1. BaIrPdO6 (P312), -2.4% biaxial strain in the (0001) plane, other dimensions held: MS1 maximum spin magnetic moment on a single atom 1.403 μB, elastic strain energy 16.49 meV per atom, average in-plane normal stress (+ tensile, − compressive) -6.945 GPa
2. tetragonal Mo₂CaO₄ (I4₁/amd, tetragonal), ε_[100] = +2.4%, uniaxial: r2SCAN meta-GGA maximum spin magnetic moment on a single atom 1.681 μB, elastic strain energy 5.893 meV per atom, uniaxial stress (tension positive) 6.568 GPa
3. cubic FeYSr₂O₆ (Fm-3m, cubic): HSE06 hybrid DFT (remark: not the ground state) maximum spin magnetic moment on a single atom 2.748 μB
4. tetragonal PrOF (P4/nmm, tetragonal): PBEsol+SOC maximum spin magnetic moment on a single atom 1.835 μB, maximum absolute local orbital moment 1.482 μB
5. rhombohedral CoNaF₆ (R-3, rhombohedral): BLYP maximum spin magnetic moment on a single atom 1.312 μB
6. hexagonal Gd₂O₃ (P-3m1, trigonal): PBEsol+D3(BJ)+U maximum spin magnetic moment on a single atom 6.848 μB
7. orthorhombic YSmO₂Br₂ (Imma, orthorhombic), +0.5% biaxial strain parallel to (001): r2SCAN+D3(BJ) maximum spin magnetic moment on a single atom 4.864 μB, average in-plane normal stress (+ tensile, − compressive) 0.660 GPa
8. rhombohedral ordered MnS₀.₂₅Te₀.₇₅ (R3m, rhombohedral): r2SCAN meta-GGA (remark: not the ground state) maximum spin magnetic moment on a single atom 4.615 μB